compound; space group; system; theory; theoretical largest gap near EF [eV]; theoretical energy of the lowest unoccupied state relative to the highest occupied state [eV]
In₇GaP₆Sb₂; Cm, monoclinic; neutral P monovacancy (V_P) (site 4 of 4), 32-atom cell; DFT-HSE06; 0.597; 0.000